{"formula": "Yb2MgS4 thiospinel(110)", "case": "top layer YbS2, then YbMgS2 and, on the other side, top layer YbMgS2, then YbS2", "xc": "DFT (r2SCAN)", "surface energy γ̄ (mean of top and bottom surfaces) [J m⁻²]": 0.64, "isotropic part of the mean tensile surface stress [N/m]": 0.0}
{"formula": "SrCaGe2(001)", "sg": "Pmc2_1, no. 26", "case": "top layer Sr, then Ge and, on the other side, top layer Ca, then Ge", "xc": "DFT (r2SCAN)", "surface energy γ̄ (mean of top and bottom surfaces) [J m⁻²]": 0.96, "isotropic part of the mean tensile surface stress [N/m]": 0.8}
{"formula": "Y2Ni12As7(11-20)", "sg": "P-6, no. 174", "case": "top layer Ni, then YAs (out of Y2As), Ni and NiAs and, on the other side, top layer Y (out of Y2As), then As", "xc": "DFT (r2SCAN)", "surface energy γ̄ (mean of top and bottom surfaces) [J m⁻²]": 1.33, "isotropic part of the mean tensile surface stress [N/m]": -0.1}
{"formula": "α-nickel molybdate(001)", "case": "top layer O (out of 3 O), then Mo and, on the other side, top layer 2 O, then Ni, 2 O (out of 3 O) and 2 Mo", "xc": "r2SCAN+U", "surface energy γ̄ (mean of top and bottom surfaces) [J m⁻²]": 0.73, "occupied surface-state energy referenced to the valence band top [eV]": 0.25, "energy separation of unfilled surface states below the conduction-band bottom [eV]": 0.30, "isotropic part of the mean tensile surface stress [N/m]": -1.1}
{"formula": "Ta3Al2C(111)", "sg": "P4_132, no. 213", "case": "top layer Al, then Ta3C and, on the other side, top layer 3 Al, then 3 Ta", "xc": "DFT (r2SCAN)", "surface energy γ̄ (mean of top and bottom surfaces) [J m⁻²]": 2.61, "isotropic part of the mean tensile surface stress [N/m]": 1.8}
{"formula": "Sr3CuFe2O8(100)", "sg": "Pmmm, no. 47", "case": "top layer Sr3O2, then CuFe2O6 and, on the other side, top layer CuFe2O6, then Sr3O2", "xc": "DFT (r2SCAN)", "surface energy γ̄ (mean of top and bottom surfaces) [J m⁻²]": 1.39, "isotropic part of the mean tensile surface stress [N/m]": 2.4}
{"formula": "InGa3As4", "sg": "P-43m", "case": "(110) surface, ending in Ga2As2 over InGaAs2 and, on the other side, ending in InGaAs2 over Ga2As2", "xc": "r2SCAN+rVV10", "surface energy γ̄ (mean of top and bottom surfaces) [J m⁻²]": 0.79, "isotropic part of the mean tensile surface stress [N/m]": 0.6}
{"formula": "Y2MnO4(AsO4)", "sg": "I-4m2", "case": "(310) surface, ending in O over O, O, YMn and O and, on the other side, ending in O over O, O, YAs and O", "xc": "r2SCAN+U", "surface energy γ̄ (mean of top and bottom surfaces) [J m⁻²]": 0.82, "occupied surface-state energy referenced to the valence band top [eV]": 0.40, "isotropic part of the mean tensile surface stress [N/m]": 1.4}